Simulation summary

When Ga3AlN3As (Pm) (-1.2% biaxial strain in the (001) plane) is calculated with mBEEF, the average DOS within approximately ±0.2 eV of the Fermi level is 0.048 states/eV per atom.

When Ti4RhPd (No. 123) is calculated with LDA, the average DOS within approximately ±0.2 eV of the Fermi level is 0.717 states/eV per atom.

We ran r2SCAN+rVV10+SOC on TiNbCu3Al3 (No. 99) and found that its average DOS within approximately ±0.2 eV of the Fermi level is 0.589 states/eV per atom.

When Ag2HgGeS2Te2 (No. 42) (same cell size and shape as Ag2HgSnS2Te2) is calculated with r²SCAN, the average DOS within approximately ±0.2 eV of the Fermi level is 0.064 states/eV per atom.

When HfNb3CN2 (No. 44) is calculated with GGA-PBEsol, the average DOS within approximately ±0.2 eV of the Fermi level is 0.440 states/eV per atom, the arithmetic mean of the Voigt and Reuss shear moduli is 152.1 GPa, the Hill Young's modulus EH is 383.7 GPa, the isotropic Poisson ratio (VRH) is 0.262, the longitudinal wave speed cL in a polycrystal is 6.996 km s⁻¹ and the S-wave velocity of the polycrystalline material is 3.975 km s⁻¹.

When MoNi4 (No. 87) is calculated with TM, the average DOS within approximately ±0.2 eV of the Fermi level is 1.038 states/eV per atom.

We ran GGA-PBEsol on VMn3Ge2C2 (No. 156) and found that its average DOS within approximately ±0.2 eV of the Fermi level is 0.614 states/eV per atom, its near-EF spin polarization is -18.33 % and its maximum spin magnetic moment on a single atom is 1.718 Bohr magnetons.

When V6C3N (R3) (on the lattice of Ta6C3N) is calculated with OFR2, the average DOS within approximately ±0.2 eV of the Fermi level is 0.866 states/eV per atom.

When Mo2N (No. 166) (8 GPa) is calculated with r²SCAN, the average DOS within approximately ±0.2 eV of the Fermi level is 0.527 states/eV per atom and the average electron speed at the Fermi level is 4.170 10⁵ m/s.

We ran HSE06 on ReFePt (P3m1) (remark: not the ground state) and found that its average DOS within approximately ±0.2 eV of the Fermi level is 0.491 states/eV per atom, its near-EF spin polarization is 3.39 % and its maximum spin magnetic moment on a single atom is 3.299 Bohr magnetons.

When RuCuGaAl (F-43m) is calculated with r²SCAN, the average DOS within approximately ±0.2 eV of the Fermi level is 0.414 states/eV per atom, the average electron speed at the Fermi level is 6.820 10⁵ m/s, the Drude plasma energy ħω_p averaged over directions is 6.558 eV and the directionally averaged resistivity–mean free path product is 8.843 10⁻¹⁶ Ω m².

We ran SCAN on PdCu4Bi (F-43m) and found that its average DOS within approximately ±0.2 eV of the Fermi level is 0.381 states/eV per atom.

We ran GGA-PBEsol on Cu2ZrAs2 (No. 164) and found that its average DOS within approximately ±0.2 eV of the Fermi level is 0.171 states/eV per atom.

When MnRuPtAl (F-43m) is calculated with GGA-PBEsol, the average DOS within approximately ±0.2 eV of the Fermi level is 0.595 states/eV per atom, the average electron speed at the Fermi level is 1.868 10⁵ m/s, the near-EF spin polarization is 96.07 %, the arithmetic mean of the Voigt and Reuss shear moduli is 101.8 GPa, the Hill Young's modulus EH is 264.9 GPa and the C11 is 309.1 GPa.

When Hf2ZrTiN2 (No. 38) is calculated with LDA, the average DOS within approximately ±0.2 eV of the Fermi level is 0.468 states/eV per atom.

We ran rVV10 on Sc2ZnAl (No. 225) and found that its average DOS within approximately ±0.2 eV of the Fermi level is 0.649 states/eV per atom and its average electron speed at the Fermi level is 3.275 10⁵ m/s.